{"compound": "α-cristobalite SiO2(101) with single silanols (one OH per surface Si) at 4.9 per nm²", "system": "reaction O-H* + SiMe3Cl → O-SiMe3* + HCl (first ligand exchange), 1.63 nm² cell", "method": "rev-vdW-DF2//r2SCAN+rVV10", "remark": "not checked against measurements", "pre-reaction adsorption energy, negative when bound [eV]": -0.51, "energy change on going from the separated reactants to the separated products [eV]": -0.20, "E_rxn at the most stable site found (separated products vs. separated reactants) [eV]": -0.27, "reaction energy ΔE, separated reactants → adsorbed products (before desorption) [eV]": -0.48, "desorption energy E_des (gaseous product) [eV]": 0.28}
{"compound": "Ru", "space_group": "#194", "system": "diffusion of interstitial nitrogen, in the fastest direction, along [001], under 1 bar of N2, as if the solution stayed dilute and no compound formed", "method": "PBEsol + harmonic transition-state theory on rescaled r2SCAN geometries and vibrations", "remark": "the same calculation in r2SCAN missed its lab check on diffusivities", "log10 permeability in atoms/(m·s) at 100 °C": -18.3, "log10 permeability in atoms/(m·s) at 400 °C": -2.2, "log10 permeability in atoms/(m·s) at 800 °C": 5.4}